At the SevenNet-0+D3(BJ) (machine-learned potential) level, Sc2AlInN4 (Pmma, No. 51) (superlattice period 2 + 2) shows a volume per atom of 11.0 Å^3/atom.